Computed values

Task: estimate the RPBE//rev-vdW-DF2 result for CNH2 adsorbed on Mo(110) (remark: the same calculation in rev-vdW-DF2 missed its lab check).
Answer: formation energy (against CH4(g), NH3(g) and H2(g)) 1.17 eV

Task: estimate the HSE06 result for the nitrogen-on-oxygen substitutional defect in amorphous indium-gallium-zinc oxide (In:Ga:Zn molar ratio of 2:1:2) (mean across sites, EF at CBM, reservoirs ½N2 and ½O2) (remark: a learned potential made the glass; not checked against measurements, and a related check on crystals missed; a single hole may be bound too weakly).
Answer: formation energy (charge 0) 4.73 eV

Task: estimate the r2SCAN+rVV10//rev-vdW-DF2 result for COH adsorbed on Si/Ti-terminated C54-TiSi2(131) (axes a < b < c) (remark: the same calculation in rev-vdW-DF2 missed its lab check).
Answer: formation energy (against CH4(g), H2O(g) and H2(g)) 1.70 eV

Task: estimate the HISS result for a-In-Zn-O (In:Zn = 1:1) containing an F_i defect (site occupied as fluoride at defect charge -1, F sitting 2.07 and 2.50 Å from two Zn cations and 2.27 Å from one In, electron chemical potential at the CBM, ½F2 reference state) (remark: a learned potential made the glass; not checked against measurements; one site in one model).
Answer: formation energy (charge -1) -3.51 eV

Task: estimate the rev-vdW-DF2 result for SiH2SiH2 on Ru/Si-terminated RuSi(110) (CsCl prototype) (remark: this method missed its lab check; a bond is so stretched that an adsorbate may be little more than its pieces).
Answer: formation energy (against SiH4(g) and H2(g)) -1.92 eV

Q: What does rev-vdW-DF2 give for NiOCp adsorbed on Ni(111) (remark: this method missed its lab check)?
A: The formation energy (against Ni(s), CH4(g), H2O(g) and H2(g)) is 5.21 eV.

Task: estimate the optB88-vdW//rev-vdW-DF2 result for Ir(CO)4/Ir(111) (remark: the same calculation in rev-vdW-DF2 missed its lab check; a ligand is bound by another atom than usual; some starts fell apart, so it may be short-lived).
Answer: formation energy (against Ir(s), CH4(g), H2O(g) and H2(g)) 4.72 eV

Q: What does r2SCAN+rVV10//rev-vdW-DF2 give for CHCCHCHCHC/Pt(111) (remark: the same calculation in rev-vdW-DF2 missed its lab check)?
A: The formation energy (against CH4(g) and H2(g)) is 6.58 eV.